Simulation summary

Calculations on a F-on-Se substitution in AgInP₂Se₆ (P-31c, #163) with HSE06 yield a (-/+) level relative to the valence band maximum of 0.96 eV and a (-/+) level's depth below the conduction band minimum of 0.49 eV.
Calculations on N on O's site in TeO3 (R-3c) with HSE06 yield a (2+/3+) level relative to the valence band maximum of 1.04 eV, a (2+/3+) level's depth below the conduction band minimum of 1.89 eV, a (-/0) level relative to the valence band maximum of 2.77 eV and a (-/0) level's depth below the conduction band minimum of 0.16 eV.